DFT results

| Formula | System | Method | Remark | Reactive adsorption energy E$_{ads}$ vs. gas-phase adsorbate (more negative = stronger binding) [eV] |
|---|---|---|---|---|
| SiH$_3$Cl/Ru(0001), clean surface | coverage 0.99 per nm², reacted: split into SiCl (on Ru) and 3 × H (on Ru), 3 Si-H bonds opened | r2SCAN+rVV10 in VASP | this method missed its lab check | -3.95 |
| Hf(OMe)4 adsorbed on amorphous SiO2 with 4.1 F per nm² | coverage 0.69 per nm², reacted: split into HfC3H9O3 (on O) and CH3O (on Si), 1 Hf-O bond opened | HSE06-D3//r2SCAN+rVV10 | not checked against measurements; one small patch, and a learned potential made the glass; counts from the monomer, though the vapour can be largely dimers; the surface is metastable, as it has a lower form; other products may be lower | -1.55 |